Computed values

r2SCAN meta-GGA predicts that the N_O defect in ordered Sr0.5Ca0.5O in R-3m (1 in 14) has a substitution energy of 5.60 eV.
HSE06 hybrid DFT gives the V_Al^0 defect in aluminum antimonide (AlSb) (32-atom cell) (remark: doubtful) a net spin moment of the cell of 3 μB.